First-principles data

vitreous Si₄O₅N₂, reaction Si-O + HCl → Si-Cl + H-O of one molecule with one Si-O bond, a single typical 1.62 Å bond between the attacked Si (bound to 3 O, 1 N) and the leaving O (bound to 2 Si, bond angle 124°) by PBE0-D3(BJ) on r²SCAN+rVV10 geometries (remark: not checked against measurements; a learned potential made the glass) => energy of the molecule beside the bond before it reacts (relative to the free gas and the empty glass) -0.11 eV
vitreous LaAlO₃, reaction La-O + CH3OH → La-OCH3 + H-O of one molecule with one La-O bond, single typical site, bond length 2.68 Å, first shell of target La: 6 O, of leaving O: 1 Al and 3 La, angles to the bond at O: 92°, 100°, 141° by PBE0-D3(BJ) on r²SCAN+rVV10 geometries (remark: not checked against measurements; a learned potential made the glass; other bonds change too; the search is unsure in glasses with a metal) => energy of the molecule beside the bond before it reacts (relative to the free gas and the empty glass) 1.81 eV
phosphosilicate glass with one P to eight Si (modelled as Si32P4O74), reaction P=O + H2 → P(H)-OH of one molecule with one P=O bond, at one 1.46 Å bond picked for a low transition state, with the attacked P bonded to 4 O, and the double bond's O to 1 P by r²SCAN+rVV10 (remark: not checked against measurements; the glass is a bond-switching model) => energy of the molecule beside the bond before it reacts (relative to the free gas and the empty glass) -0.04 eV
vitreous GeS₂, reaction Ge-S + H2 → Ge-H + H-S of one molecule with one Ge-S bond, a single 2.14 Å bond, picked for its low product energy, between the attacked Ge (bound to 3 S) and the leaving S (bound to 2 Ge, bond angle 104°) by rev-vdW-DF2 on r²SCAN+rVV10 geometries (remark: not checked against measurements; a learned potential made the glass) => energy of the molecule beside the bond before it reacts (relative to the free gas and the empty glass) -0.11 eV